When InO₈Rh₃Sr₂ [R3m] is calculated with DFT (PBEsol), the volume is 14.0 Å³/atom.
We ran DFT (PBEsol) on AgPt₂V [P4/mmm] and found that its volume is 14.8 Å³/atom.
When Ba₂La₂O₂Se₃ [C2/m] is calculated with SevenNet-0 (machine-learned potential), the volume is 28.6 Å³/atom.
When Zr3In2Ga [P4/mmm] is calculated with r2SCAN meta-GGA, the density is 7.606 g/cm³, the mean distance to the nearest neighbour is 3.021 Å, the lattice constant a is 3.116 Å, the lattice constant c is 12.89 Å and the mean distance from the Ga site to its 12 nearest neighbours is 2.989 Å.
When GaGeNi₂ [P6₃/mmc] is calculated with AM05, the density of states within about 0.2 eV of the Fermi level is 0.316 states/eV per atom.
When F₆MoSr [I4/m] ([110] axis strained uniaxially by -2%) is calculated with MACE-MPA-0 (machine-learned potential) (remark: without LO-TO splitting), the highest zone-center phonon is 592 cm-1.
We ran r2SCAN meta-GGA on In₂LaO₆Sc [R-3] and found that its static dielectric constant is 15.3.
We ran r2SCAN meta-GGA on HgMgS₂ [R-3m] and found that its electron effective mass is 0.29 m_e.